- La8Ir4Au (No. 166): DFT (r2SCAN) unscreened plasma frequency 2.47 eV, r.m.s. Fermi speed 2.95 ×10⁵ m/s, ρ_0λ product 26.4 ×10⁻¹⁶ Ω m², plasma frequency along the direction where it is lowest 2.15 eV, largest principal plasma frequency 2.62 eV, ρλ product along the best axis 24.3 ×10⁻¹⁶ Ω m²
- Hf2TiNi4Ge4 (No. 71): DFT (r2SCAN) unscreened plasma frequency 1.95 eV, r.m.s. Fermi speed 2.62 ×10⁵ m/s, ρ_0λ product 43.3 ×10⁻¹⁶ Ω m², plasma frequency along the direction where it is lowest 1.32 eV, largest principal plasma frequency 2.33 eV, ρλ product along the best axis 35.4 ×10⁻¹⁶ Ω m²
- Ti8Ta (No. 139): DFT (r2SCAN) unscreened plasma frequency 4.94 eV, r.m.s. Fermi speed 3.34 ×10⁵ m/s, ρ_0λ product 7.13 ×10⁻¹⁶ Ω m², plasma frequency along the direction where it is lowest 4.85 eV, largest principal plasma frequency 5.10 eV, ρλ product along the best axis 6.67 ×10⁻¹⁶ Ω m²
- Ag5Al2 (No. 12): DFT (r2SCAN) unscreened plasma frequency 7.73 eV, r.m.s. Fermi speed 11.9 ×10⁵ m/s, ρ_0λ product 10.1 ×10⁻¹⁶ Ω m², plasma frequency along the direction where it is lowest 7.57 eV, largest principal plasma frequency 7.82 eV, ρλ product along the best axis 9.75 ×10⁻¹⁶ Ω m²
- Ti2RuCu (No. 123): DFT (r2SCAN) unscreened plasma frequency 4.20 eV, r.m.s. Fermi speed 3.12 ×10⁵ m/s, ρ_0λ product 9.46 ×10⁻¹⁶ Ω m², plasma frequency along the direction where it is lowest 4.06 eV, largest principal plasma frequency 4.46 eV, ρλ product along the best axis 8.38 ×10⁻¹⁶ Ω m²
- La2TiPt4Si3 (No. 115): DFT (r2SCAN) unscreened plasma frequency 3.30 eV, r.m.s. Fermi speed 3.94 ×10⁵ m/s, ρ_0λ product 20.5 ×10⁻¹⁶ Ω m², plasma frequency along the direction where it is lowest 1.86 eV, largest principal plasma frequency 3.81 eV, ρλ product along the best axis 16.2 ×10⁻¹⁶ Ω m²
- MoFe2B (No. 63): DFT (r2SCAN) unscreened plasma frequency 2.16 eV, r.m.s. Fermi speed 1.96 ×10⁵ m/s, ρ_0λ product 22.1 ×10⁻¹⁶ Ω m², plasma frequency along the direction where it is lowest 1.90 eV, largest principal plasma frequency 2.40 eV, ρλ product along the best axis 20.1 ×10⁻¹⁶ Ω m²
- EuZnGe (No. 194): DFT (r2SCAN) unscreened plasma frequency 2.16 eV, r.m.s. Fermi speed 2.91 ×10⁵ m/s, ρ_0λ product 34.3 ×10⁻¹⁶ Ω m², plasma frequency along the direction where it is lowest 1.70 eV, largest principal plasma frequency 2.36 eV, ρλ product along the best axis 29.1 ×10⁻¹⁶ Ω m²
- Pt2InSn (Pmmn): DFT (r2SCAN) unscreened plasma frequency 7.01 eV, r.m.s. Fermi speed 10.6 ×10⁵ m/s, ρ_0λ product 10.9 ×10⁻¹⁶ Ω m², plasma frequency along the direction where it is lowest 5.54 eV, largest principal plasma frequency 7.84 eV, ρλ product along the best axis 8.58 ×10⁻¹⁶ Ω m²
- Ba2Ca2Sb2F (No. 139): r2SCAN+rVV10 unscreened plasma frequency 1.34 eV, r.m.s. Fermi speed 1.95 ×10⁵ m/s, ρ_0λ product 63.9 ×10⁻¹⁶ Ω m², plasma frequency along the direction where it is lowest 1.11 eV, largest principal plasma frequency 1.44 eV, ρλ product along the best axis 57.5 ×10⁻¹⁶ Ω m²
- Ta6Mo5Sn (No. 71): DFT (r2SCAN) unscreened plasma frequency 3.62 eV, r.m.s. Fermi speed 3.84 ×10⁵ m/s, ρ_0λ product 15.5 ×10⁻¹⁶ Ω m², plasma frequency along the direction where it is lowest 3.48 eV, largest principal plasma frequency 3.80 eV, ρλ product along the best axis 13.2 ×10⁻¹⁶ Ω m²
- ordered Ag3In0.2Ga0.8 (No. 123): DFT (r2SCAN) unscreened plasma frequency 7.63 eV, r.m.s. Fermi speed 11.3 ×10⁵ m/s, ρ_0λ product 9.94 ×10⁻¹⁶ Ω m², plasma frequency along the direction where it is lowest 7.29 eV, largest principal plasma frequency 7.80 eV, ρλ product along the best axis 9.51 ×10⁻¹⁶ Ω m²